Simulation summary

With DFT-LDA, we obtain for Sn4Ge3 (space group C2/m) (remark: doubtful: it includes the strain energy of another functional's geometry) a ΔHf of 0.16 eV per atom.
Calculations on the beta-GaAlO3 (100) surface (17.9 Å thick layer) with DFT (PBEsol) yield an E_vac − E_CBM of 4.12 eV.